DD-PBE0 on HSE06 geometries predicts that interstitial N in 4H-SiC [P63mc] (4H polytype, charge 0, spin 1/2, about Cs symmetry, nucleus: C with 4 Si at 1.85 to 1.90 Å, 2.78 Å from the atom with the most spin, mean of 4 alike) has an isotropic ¹³C hyperfine coupling constant of 16.5 MHz, a ¹³C anisotropic hyperfine parameter b (A∥ = a + 2b) of 2.74 MHz and a N↑ − N↓ in the atom's Voronoi cell of 0.025 electrons.